Calculated properties

| compound | case | theory | remark | result |
|---|---|---|---|---|
| S_Si in tetragonal MoSi2(110) (Mo/Si termination, site depth 4.5 Å) | - | rev-vdW-DF2 | - | height of S relative to the top atomic plane of the clean surface -4.54 Å; off-site displacement of S 0.07 Å; S–Mo nearest-neighbour distance 2.49 Å; S–Si nearest-neighbour distance 2.65 Å; net charge on sulfur (Bader partitioning) -0.81 e; maximum displacement of the host atoms 0.11 Å |
| S-for-N substitution at one site 2.4 Å below the N-terminated epsilon-TaN(10-11) surface | - | rev-vdW-DF2 | - | height of S relative to the top atomic plane of the clean surface -2.32 Å; off-site displacement of S 0.10 Å; S–Ta nearest-neighbour distance 2.24 Å; net charge on sulfur (Bader partitioning) -1.17 e; maximum displacement of the host atoms 0.27 Å |
| S substituting for one Sc atom in the outermost atomic layer of Sc-terminated ScSi(010) | lattice parameters c < a < b, S relaxed off-site | rev-vdW-DF2 | metastable, as the impurity lies over 1 eV lower away from the site | height of S relative to the top atomic plane of the clean surface 0.53 Å; off-site displacement of S 1.52 Å; S–Si nearest-neighbour distance 2.33 Å; S–Sc nearest-neighbour distance 2.48 Å; net charge on sulfur (Bader partitioning) -1.15 e; maximum displacement of the host atoms 0.19 Å |
| interstitial S atom beneath the W(110) surface | 1.8 S atoms/nm², lowest-energy site 2.15–4.3 Å below the surface | rev-vdW-DF2 | metastable, as a structure with a displaced host atom lies over 1 eV lower | height of S relative to the top atomic plane of the clean surface -4.26 Å; S–W nearest-neighbour distance 2.11 Å; net charge on sulfur (Bader partitioning) -1.19 e |
| interstitial sulfur just below the silicon-terminated (111) surface of NiSi2 | S areal density 2.0 nm⁻², energetically preferred site in the top 2.58 Å of the solid | rev-vdW-DF2 | a host atom moved far off its site; metastable, as a structure with a displaced host atom lies lower | height of S relative to the top atomic plane of the clean surface -2.14 Å; S–Si nearest-neighbour distance 2.14 Å; S–Ni nearest-neighbour distance 2.18 Å; net charge on sulfur (Bader partitioning) -1.16 e |